According to ωB97X-D3(BJ), the TS for the homogeneous vapor-phase exchange of ligands that converts MoO2Br2 and GeH4 into MoH(O)2Br and GeH3Br (on the singlet surface) has a Ge-Br distance (forming bond) of 2.64 Å and a Ge-Br Mayer bond order (forming bond) of 0.48.